Computed values

r2SCAN meta-GGA run on amorphous InGaZnO4 of low density (5.24 g/cm³), O atom (bonded to 2 In and 2 Zn; 3.82 Å from the defect) at interstitial H (charge -1; as H on metal; nearest metals Ga at 1.6 Å, Ga at 1.8 Å, Ga at 2.6 Å, Zn at 2.7 Å and Zn at 3.4 Å) (remark: not checked against measurements; a learned potential made the glass; usually not the lowest form at this charge; without the cell's charged background, about 0.2 eV higher per unit of positive charge; with the core hole its sign may differ) finished: O 1s XPS binding energy shift (initial-state approximation) referenced to the mean of all O sites in the defect-free film = 0.17 eV, initial-state O 1s core-level binding energy shift relative to the same atom in the defect-free structure = -0.14 eV
r2SCAN meta-GGA run on amorphous ternary oxide containing gallium and zinc in a mole ratio of 1 to 1, O atom (bonded to 1 Ga and 2 Zn; 2.96 Å from the defect) at an O vacancy holding one H (charge +1; as H on metal; the missing O was bonded to 2 Ga and 2 Zn; nearest metals Zn at 1.8 Å, Zn at 2.0 Å, Ga at 2.5 Å, Zn at 3.0 Å and Ga at 3.0 Å) (remark: not checked against measurements; a learned potential made the glass; without the cell's charged background, about 0.2 eV higher per unit of positive charge; with the core hole its sign may differ) finished: O 1s XPS binding energy shift (initial-state approximation) referenced to the mean of all O sites in the defect-free film = -0.44 eV, initial-state O 1s core-level binding energy shift relative to the same atom in the defect-free structure = -0.16 eV
r2SCAN meta-GGA run on amorphous In-Ga-Zn oxide (In:Ga:Zn = 3:1:1), O atom (bonded to 3 In and 1 Zn; 2.37 Å from the defect) at interstitial H (charge -1; as a hydroxyl; nearest metals In at 2.7 Å, In at 2.8 Å, In at 2.9 Å, Ga at 2.9 Å and Zn at 3.1 Å) (remark: not checked against measurements; a learned potential made the glass; it may ionize in a larger cell; metals trap two of the electrons, and in HSE06 such forms are almost never as stable as charge +1; includes a lasting rearrangement of the glass; without the cell's charged background, about 0.2 eV higher per unit of positive charge; with the core hole its sign may differ) finished: O 1s XPS binding energy shift (initial-state approximation) referenced to the mean of all O sites in the defect-free film = -0.16 eV, initial-state O 1s core-level binding energy shift relative to the same atom in the defect-free structure = -0.18 eV
r2SCAN meta-GGA run on amorphous In-Ga-Zn oxide (In:Ga:Zn = 2:1:1), O atom (bonded to 1 In, 1 Ga and 1 Zn; 2.73 Å from the defect) at an O vacancy holding two H (charge +2; as one H on metal and a hydroxyl; the missing O was bonded to 1 In, 1 Ga and 1 Zn; nearest metals Ga at 1.8 Å, Zn at 2.1 Å, In at 2.1 Å, Ga at 3.0 Å and Zn at 3.6 Å) (remark: not checked against measurements; a learned potential made the glass; includes a lasting rearrangement of the glass; without the cell's charged background, about 0.2 eV higher per unit of positive charge; with the core hole its sign may differ) finished: O 1s XPS binding energy shift (initial-state approximation) referenced to the mean of all O sites in the defect-free film = -0.18 eV, initial-state O 1s core-level binding energy shift relative to the same atom in the defect-free structure = 0.35 eV